Compound, Space group, Case, Method, Remark, Result, experiment
tetragonal AlCuMg, "I4mm, No. 107", -, PET-MAD-S 1.6 (machine-learned potential), -, formation energy from the elements -0.10 eV per atom, -
tetragonal Ga2CaBa5O2, "I4/mmm, No. 139", -, HSE06, -, mean atomic volume 30.6 Å3/atom, -
tetragonal AgLaSr2F8, "I4/mmm, No. 139", -, PBEsol, doubtful, harmonic mean of the directional hole effective masses 6.468 m₀, -
orthorhombic TaBa2CsO5, "Immm, No. 71", -, r2SCAN, doubtful: two programs disagree under PBEsol, static dielectric constant κ 61.4, -
monoclinic CaSr2Ba3Si2Cl4, "C2, No. 5", -, PET-OMat-S (machine-learned potential), -, vt (polycrystal) 1.994 km/s; θD from the mean sound velocity 202.9 K, -
trigonal WTiS2Se2, "P-3m1, No. 164", at 6 GPa, LDA, -, density of states within about 0.2 eV of the Fermi energy 0.329 states/eV per atom, -
BaN6, Fddd, -, PBEsol, -, static dielectric constant κ 6.7, BaN6 (P21/m): static permittivity 7.7
cubic PtPdGe, "F-43m, No. 216", -, PBEsol, -, mean atomic volume 16.2 Å3/atom, -